Q: What does r2SCAN give for RuMgY₂ (space group No. 123)?
A: The average QTAIM atomic volume of Y is 18.2 Å^3, the average QTAIM atomic volume of Mg is 29.3 Å^3 and the average QTAIM atomic volume of Ru is 31.1 Å^3.

Task: estimate the r2SCAN result for L12 Ir₃Pa.
Answer: computed VBM–CBM gap 0.00 eV

Q: What does r2SCAN give for YMnCoB2 (space group I-4m2)?
A: The magnetic moment on the yttrium atom is -0.06 μ_B, the magnetic moment on the manganese atom is 2.10 μ_B, the magnetic moment on the cobalt atom is 0.33 μ_B and the magnetic moment on the boron atom is -0.11 μ_B.

Task: estimate the r²SCAN+rVV10 result for C₁₇H₁₃CuIN₃S (space group No. 2).
Answer: distance between the nearest nitrogen and hydrogen atoms 1.03 angstrom, distance between the nearest hydrogen and carbon atoms 1.08 angstrom, distance between the nearest nitrogen and carbon atoms 1.33 angstrom, distance between nearest carbon atoms 1.36 angstrom, distance between the nearest carbon and sulfur atoms 1.71 angstrom and distance between the nearest nitrogen and copper atoms 2.05 angstrom

Q: What does r2SCAN give for Al₂Ga₅ (space group No. 127)?
A: The distance between the nearest gallium and aluminum atoms is 2.78 angstrom.

Q: What does r2SCAN give for VMn₂Tl₂Se₄ (space group No. 12)?
A: The net spin moment is 0.00 Bohr magnetons per atom.

Q: What does r2SCAN give for Ba3InGa3 (space group C2/m)?
A: The g(EF) is 0.58 per eV per atom.

Task: estimate the r2SCAN result for Ga₂Ir₂MgY (space group No. 164).
Answer: unscreened plasma energy of the conduction electrons 3.82 eV, minimum Drude plasma frequency over polarization directions 2.01 eV, lowest plasmon energy 17.06 eV, localized surface plasmon resonance quality factor −ε1/ε2 at 633 nm 0.22, fraction of incident sunlight absorbed by an opaque specimen 42 % and T_vis of a 10 nm film 26 %

Task: estimate the r²SCAN+U result for UCdCsI₆ (space group No. 149).
Answer: magnitude of ms(U) with SOC 2.75 μ_B and total spin magnetic moment with spin-orbit coupling 2.90 μB per formula unit

Task: estimate the r²SCAN+U result for Ag2UBr6 (space group R-3).
Answer: formation energy relative to the convex hull 2 meV atom⁻¹ and density 5.43 g/cm^3

Q: What does r²SCAN+rVV10 give for C₉H₆BrNO₂ (space group No. 14)?
A: The m* of holes at 2° from the a-axis is 4.5 m0, the valence-band hole effective mass at an angle of 2° to the reciprocal axis c* is 11 m0 and the hole mass along the b-axis is 24 m0.

Task: estimate the r²SCAN+rVV10 result for BiAg₂BaP (space group No. 129).
Answer: magnitude of e²qQ/h at the Bi site 560 MHz, highest ν_NQR(Bi) 93.4 MHz, zz component of the P electric-field-gradient tensor in its principal axis system 2.28 ×10²¹ V/m² and ηQ(P) 0.00